| Compound | Space group | experiment | Theory | Remark | Result |
|---|---|---|---|---|---|
| Cr4GaLiO8 (100) | F-43m | - | r2SCAN+U | - | surface energy 1.27 J/m2 |
| Al2MgTe4 | I-4 | - | MPB, on r2SCAN+rVV10 with the gap of HSE06 | - | shortest wavelength at which a waveguide's dispersion is anomalous 752 nm |
| TeS2 | P-3m1 | - | vdW-DF-cx | with spin-orbit coupling | energy above competing phases 33 meV/atom |
| Hf7TiO16 | P1 | - | HSE06 hybrid DFT | - | density 9.73 g/cm³; energy above competing phases 46 meV/atom |
| Bi2O3 | Fd-3m | Bi2O3 (β (tetragonal)): Young's modulus 90 GPa (490 nm film on fused quartz, (021) oriented, nanoindentation) | r2SCAN+rVV10 | - | shear modulus 21.7 GPa; Young's modulus 55.3 GPa |
| IrBiTe6 | R-3 | - | r2SCAN meta-GGA | - | formation energy -0.12 eV/atom |
| Ti2GeO6 | P42/mnm | - | r2SCAN meta-GGA | - | formation energy -2.80 eV/atom |
| W5NiIr4 | P4/m | - | r2SCAN meta-GGA | - | density 19.95 g/cm³; energy above competing phases 41 meV/atom; cohesive energy 7.51 eV/atom; states at Fermi level 0.44 per eV per atom |
| Sn2MoNb4Ti | R3m | - | r2SCAN meta-GGA | - | density 8.60 g/cm³; energy above competing phases 193 meV/atom; cohesive energy 5.38 eV/atom; states at Fermi level 1.07 per eV per atom |
| V6Ti4TlCsO24 | P21 | - | r2SCAN+U | - | density 3.62 g/cm³; energy above competing phases -5 meV/atom |
| tetragonal barium peroxide | - | - | HSE06 hybrid DFT | - | theoretical band gap 3.82 eV |
| GaIn2Li3Te6 | I-42d | - | Meep, on r2SCAN with the gap of HSE06 | - | wire-grid extinction ratio at 248 nm 44.5 dB; wire-grid transmittance at 248 nm 42 % |
| CrV2Si | Ama2 | - | r2SCAN meta-GGA | - | net magnetic moment 0.00 μB/atom |
| CdPd6CaC | P4mm | - | r2SCAN meta-GGA | - | theoretical band gap 0.00 eV |
| AlNb6Sb (201) | Pm-3 | - | DFT (PBEsol) | - | surface energy 2.20 J/m2 |
| MoNa4O5 | P21/c | - | r2SCAN meta-GGA | - | shear modulus 46 GPa; Young's modulus 111 GPa |